Calculated properties

purple plague (AuAl2) (at p = 16 GPa) was studied in DFT (LDA), where its electronic DOS in a window of about ±0.2 eV centered on the Fermi energy equals 0.286 states/eV per atom and its average electron speed at the Fermi level equals 10.96 10⁵ m/s.
Within BLYP, cinnabar HgTe is found to have a calculated min. direct gap of 0.541 eV. When HgTe (F-43m) is measured, the band gap is 0.0 eV (300 K).
Within DFT-PBE, Au2PdSn2Sb (P-4m2) (using the Au2InSn2Sb cell parameters) is found to have a calculated energy band gap of 0.00 eV.
ZrTiSn2Te8 (P2/m) ((100) in-plane biaxial strain of +1.6%, no out-of-plane cell relaxation) was studied in PBE+D3(BJ), where its mean distance to the closest neighbouring atom equals 2.853 Å, its d_min(Ti–first shell) equals 2.750 Å and its longest Ti bond length in the first coordination shell equals 2.794 Å.